Calculated properties

* C3H4KN7O (P21): r2SCAN+rVV10 bulk elastic modulus 24 GPa
* ZrTi5Zn6 (Immm): r2SCAN meta-GGA bulk elastic modulus 111 GPa
* SrLa2O4 (Fd-3m): r2SCAN meta-GGA bulk elastic modulus 94 GPa
* FePd2F8 (C2/m): r2SCAN+U bulk elastic modulus 54 GPa
* YbCuSb2 (P4/nmm): r2SCAN meta-GGA bulk elastic modulus 60 GPa
* LuNi4P2 (P42/mnm): r2SCAN meta-GGA bulk elastic modulus 189 GPa
* Bi2Ti3(PO4)6 (R3): r2SCAN meta-GGA bulk elastic modulus 60 GPa
* Ti8Rh7Al15 (Imm2): r2SCAN meta-GGA bulk elastic modulus 159 GPa
* C8H12NNaO10 (P-1): r2SCAN+rVV10 bulk elastic modulus 21 GPa
* BaNi2P2 (I4/mmm): r2SCAN meta-GGA bulk elastic modulus 81 GPa
* PdAgSn4 (P4/mmm): r2SCAN meta-GGA bulk elastic modulus 73 GPa
* TiTaGeC (P-6m2): r2SCAN meta-GGA bulk elastic modulus 191 GPa